[PBEsol] C2Cr3Ga in P63/mmc, No. 194, neutral C vacancy, 48-atom supercell, elemental reference states: formation energy = 0.2 eV
[r2SCAN] MgPd7Te2 in I4/mmm, No. 139, neutral Te vacancy, 30-atom supercell, elemental reference states: formation energy = 2.5 eV